InGaZnO4 with an amorphous structure, O atom (bonded to 1 In, 1 Ga and 1 Zn; 3.93 Å from the defect) at an O vacancy holding one H (charge -1; as H on metal; the missing O was bonded to 3 In; nearest metals In at 1.9 Å, In at 2.0 Å, In at 2.2 Å, Zn at 3.0 Å and In at 3.1 Å) by r²SCAN (remark: such values missed their lab check; a learned potential made the glass; it may ionize in a larger cell; metals trap two of the electrons, and in HSE06 such forms are almost never as stable as charge +1) => C_Q(¹⁷O) 3.82 MHz, asymmetry ηQ of the quadrupole coupling tensor 0.86
dissociation step *Mo(PF2)2(PF3)2 → *Mo(PF2)(PF3)2 + *PF2 on the (110) facet of Mo by harmonic transition-state theory on optB88-vdW//rev-vdW-DF2 (remark: the same calculation in rev-vdW-DF2 missed its lab check on barriers; an earlier saddle may be higher) => log10 kf(200 °C) in s⁻¹ 6.9, log10 kf(300 °C) in s⁻¹ 7.9, log10 kf(400 °C) in s⁻¹ 8.6, 300 °C reverse rate constant per site at unit coverages, log10(k/s⁻¹) 8.9
rutile (O2Ti), Sn_Ti defect by r²SCAN with HSE06 band edges (remark: a further charge may be stable) => only thermodynamically stable charge state 0.00 e
B4C (Cm), interstitial Si by r²SCAN with HSE06 band edges (remark: a lower state may be missing; the guest may have taken a host atom's site; such peaks were too low in GaN) => vertical emission energy for radiative hole capture by the -1 state 1.83 eV
gas-phase reaction Ti(C5Me5)H(OMe)2 → Ti(C5Me5)(OMe) + MeOH by transition-state theory on ωB97M(2)//PBE0-D3(BJ) (remark: not checked against measurements; the saddle lies below the separated products; the program warned about an electronic state; the products need a change of spin) => log10 k∞ (s⁻¹) at 200 °C -12.4, log10 k∞ (s⁻¹) at 300 °C -7.9, log10 k∞ (s⁻¹) at 400 °C -4.7
Pca2₁ ZrO2 with 3.12% Be on cation sites, compensated by vacancies on 1.56% of O sites, (001) film at 0% biaxial strain, one quasi-random Zr31BeO63 cell by r²SCAN (remark: not checked against measurements) => orientationally averaged static dielectric constant, clamped cell 27.8, static dielectric constant perpendicular to the film plane at constant strain 32.5, orientationally averaged ε∞ 4.94, static dielectric constant along the long a axis at fixed strain 22.3, εb at fixed strain (static) 28.4, polar-axis (c) static dielectric constant, strain-clamped 32.5
tetragonal HfO2 in P42/nmc with La at 6.25% and Al at 6.25% of the cation sites and O vacancies at 3.12% of the O sites for charge neutrality, stress-free, one quasi-random Hf28La2Al2O62 cell by r²SCAN (remark: not checked against measurements; the tetragonal cell is distorted, and is tetragonal only on average) => calculated energy gap (counting any defect levels) 4.54 eV
amorphous solid Al2Sc, melt-quenched by GGA-PBEsol (remark: a learned potential made the glass) => typical distance from Sc to the nearest atom of the same element 3.22 angstrom, representative nearest-Al distance for Sc atoms 2.82 angstrom, typical distance from Al to the nearest atom of the same element 2.63 angstrom
Ir (Fm-3m), A-type step on the (111) surface, unreconstructed, one layer high, from the vicinal (223) surface with terraces 11.0 Å wide, for the Ir atom with 7 neighbours within 3.25 Å by GGA-PBEsol => outward relaxation perpendicular to the vicinal surface relative to the bulk-terminated position -0.14 angstrom, mean bond strain with respect to the bulk crystal -2.2 %, εd − EF (occupied states only) -2.83 eV
gaseous SnCl2(NEtMe), name: dichloro(ethylmethylamido)tin by ωB97X-D3(BJ) => Hirshfeld charge q(Sn) 0.32 e, Hirshfeld q_min(Cl) -0.30 e, maximum Hirshfeld atomic charge q_max(Cl) -0.28 e, Hirshfeld charge on the NEtMe ligand 0.26 e, Hirshfeld spin density on Sn 0.01, minimum Hirshfeld atomic spin population ρs(Cl) 0.00
substrate-free ZrO2 film 6 cation layers thick, cut parallel to the (100) plane of the monoclinic P21/c crystal, at +1.5% biaxial strain, bare by one-shot HSE06 on r²SCAN+rVV10 orbitals and geometries (remark: this method missed its lab check; the k-mesh can miss a band edge) => IP (bulk VBM, average of both sides) 8.56 eV
Hf0.5Zr0.5O2 on SiO2/Si(001), model's 3 O atoms bonded to one Hf and one Si in the amorphous SiO2 on the channel's upper face in a stack by PBEsol on HSE06 geometries (remark: atoms' shifts narrowly missed their lab check; one small model of the interface) => average initial-state O 1s core-level shift relative to the mean binding energy inside the amorphous SiO2 on the top surface of the channel -0.44 eV, minimum initial-state ΔBE(O 1s) vs. the interior average of the amorphous SiO2 on top of the channel -0.72 eV, highest O 1s binding energy shift neglecting final-state effects, measured from the average line inside the amorphous SiO2 atop the channel -0.18 eV
bare tungsten(110), MoCl5 adsorbed on a full inhibitor layer of tris(dimethylamino)(methyl)silane (bound by SiMe(NMe2)3 → SiC5H15N2* + C2H6N*; 1.3 per nm²), 1.48 nm² cell, gas at 10 Pa by transition-state theory on rev-vdW-DF2//r²SCAN+rVV10 (remark: not checked against measurements; the inhibitors move aside, over an unknown barrier; with estimated vibrations) => log10 θeq of the intact molecule at 400 °C, neglecting reactions 0.0
Si(111) with one H on each top Si atom, etch step (*Si)3SiH + Cl2(g) → (*Si)2SiHCl + *SiCl (Cl2 breaking the Si-Si back bond), 1.15 nm² cell by HSE06-D3(BJ)//r²SCAN+rVV10 (remark: not checked against measurements) => adsorption energy E_ads prior to reaction, with negative values for exothermic adsorption -0.24 eV, energy of reaction at the most stable site found, referenced to the separated reactants -0.78 eV
neutral K atom interacting with a neutral Cu atom in vacuum, lowest electronic state found, classical scattering by the repulsive part of the potential, by centre-of-mass energy by scalar-relativistic LDA (remark: not checked against measurements) => σMT(E = 100 eV) 3.15 Å², σMT(E = 300 eV) 1.87 Å², σMT(E = 1000 eV) 1.00 Å², σMT(E = 3000 eV) 0.490 Å²
beta-Si3N4 (P63/m), Ge on Si's site next to a vacancy of N, on the N site with 3 Si neighbours at a mean 1.73 Å, net spin 0 μB at charge +1 and 1 μB at charge 0, in a metastable form at charge +1 by DD-r²SCAN + one-dimensional multiphonon theory with HSE06 coupling (remark: such values missed their lab check badly, and real capture can be far faster) => direct multiphonon hole capture cross-section at room temperature, charge state 0 8.3e-24 cm²